Simulation summary

With r2SCAN meta-GGA, we obtain for Ni5Ga3 on O-terminated diamond(001) an interfacial energy γ of -1.74 J/m². With r2SCAN meta-GGA, we obtain for Mg2La on ZnO(10-10) an interfacial energy γ of -6.85 J/m². With r2SCAN meta-GGA, we obtain for Os on diamond(001) an interfacial energy γ of 4.46 J/m². Calculations on PdPb2 on GaN(000-1) with r2SCAN meta-GGA yield an interfacial energy γ of 1.38 J/m². Calculations on TaNi2Ga on β-Ga2O3(100) with r2SCAN meta-GGA yield an interfacial energy γ of 0.97 J/m². Calculations on MgAu on 4H-SiC(000-1) with r2SCAN meta-GGA yield an interfacial energy γ of 2.08 J/m². With r2SCAN meta-GGA, we obtain for NiP on GaAs(001) an interfacial energy γ of 1.26 J/m². With r2SCAN meta-GGA, we obtain for ZrNi2Ga on ZnO(0001) an interfacial energy γ of -1.79 J/m². Calculations on Ti3Sb on AlN(0001) with r2SCAN meta-GGA yield an interfacial energy γ of 1.73 J/m². Calculations on V3Ge on GaAs(110) with r2SCAN meta-GGA yield an interfacial energy γ of 1.01 J/m². Calculations on IrSi on Si(001), with interfacial S with r2SCAN meta-GGA yield an interfacial energy γ of 1.07 J/m². Calculations on Eu on GaAs(001) with r2SCAN meta-GGA yield an interfacial energy γ of -2.81 J/m². With r2SCAN meta-GGA, we obtain for Nb on CdSe(0001) an interfacial energy γ of -0.03 J/m². Calculations on ZrVSi on SiGe(001) with r2SCAN meta-GGA yield an interfacial energy γ of 0.70 J/m². Calculations on Ti5Si3 on 6H-SiC(000-1) with r2SCAN meta-GGA yield an interfacial energy γ of 2.38 J/m². With r2SCAN meta-GGA, we obtain for LaSi on Si(001), with interfacial In an interfacial energy γ of 0.51 J/m². Calculations on C49-TiSi2 on CdSe(000-1) with r2SCAN meta-GGA yield an interfacial energy γ of 0.08 J/m². Calculations on LaC2 on 3C-SiC(110) with r2SCAN meta-GGA yield an interfacial energy γ of 1.79 J/m². With r2SCAN meta-GGA, we obtain for YC2 on SiGe(110) an interfacial energy γ of 0.01 J/m². With r2SCAN meta-GGA, we obtain for Ca5Sb3 on 6H-SiC(0001) an interfacial energy γ of 1.88 J/m². Calculations on Ni3Sn4 on α-Ga2O3(0001) with r2SCAN meta-GGA yield an interfacial energy γ of 1.38 J/m². Calculations on Sn on ZnS(110) with r2SCAN meta-GGA yield an interfacial energy γ of 0.50 J/m². Calculations on Ta3Sb on 6H-SiC(000-1) with r2SCAN meta-GGA yield an interfacial energy γ of 1.98 J/m². With r2SCAN meta-GGA, we obtain for Na on N-terminated diamond(110) an interfacial energy γ of 4.67 J/m². With r2SCAN meta-GGA, we obtain for HfRh3 on GaSb(110) an interfacial energy γ of 0.38 J/m². With r2SCAN meta-GGA, we obtain for PdSb on Ge(110) an interfacial energy γ of 0.49 J/m². Calculations on IrSn on Ga2AsP(001) with r2SCAN meta-GGA yield an interfacial energy γ of 0.73 J/m². Calculations on Yb3Si5 on InGaP2(110) with r2SCAN meta-GGA yield an interfacial energy γ of -0.25 J/m². With r2SCAN meta-GGA, we obtain for ScRh on AlGaN2(0001) an interfacial energy γ of 1.05 J/m². Calculations on Zn on InGaAs2(110) with r2SCAN meta-GGA yield an interfacial energy γ of 0.64 J/m². With r2SCAN meta-GGA, we obtain for Rh2Si on ZnS(110) an interfacial energy γ of 1.32 J/m². Calculations on ZrZn2 on 6H-SiC(000-1) with r2SCAN meta-GGA yield an interfacial energy γ of 1.11 J/m².